Simulation summary

Within r2SCAN+rVV10+SOC, O on B's site in free-standing monolayer h-BN (remark: the same atoms are lower as another defect; the conduction band edge is a weakly bound state; such values missed their lab check) is found to have a transition level below conduction band (+1/0) of 5.45 eV and a transition level below conduction band (0/-1) of 2.15 eV.

N on O's site in amorphous In-Ga oxide (In:Ga = 3:1) (at an O site originally bonded to Ga at 1.84 Å, Ga at 1.98 Å, In at 2.24 Å, In at 2.43 Å) was studied in hybrid DFT (HSE06) (remark: a learned potential made the glass; not checked against measurements, and a related check on crystals missed; a single hole may be bound too weakly; one site in one model), where its transition level below conduction band (+1/0) equals 0.00 eV, its transition level below conduction band (0/-1) equals 0.55 eV, its transition level above valence band (+1/0) equals 2.27 eV and its transition level above valence band (0/-1) equals 1.73 eV.

fluorine incorporated in place of oxygen in an amorphous Ga-Zn-O network (Ga-to-Zn ratio of 1 to 5) (at the oxygen site bound to gallium at 1.80 and 1.82 Å and to zinc at 1.96 Å before defect formation) was studied in DFT (r2SCAN) (remark: a learned potential made the glass; not checked against measurements; one site in one model; the ion has left its site, so it's more like an interstitial near a neutral vacancy; a lower form of another sort isn't counted), where its transition level below conduction band (+1/-1) equals -0.33 eV.

Within DD-PBE0, molecular O₂ trapped interstitially in an amorphous In/Ga/Zn oxide, In:Ga:Zn = 5:1:3 (void-adjacent site where it sits as triplet O₂ in charge state 0, one O not bonded to any metal, the other bonded to In at 2.59 Å) (remark: a learned potential made the glass; not checked against measurements, and a related check on crystals missed; one site in one model) is found to have a transition level below conduction band (0/-2) of 0.44 eV, a transition level below conduction band (0/-1) of 0.73 eV and a transition level below conduction band (-1/-2) of 0.15 eV.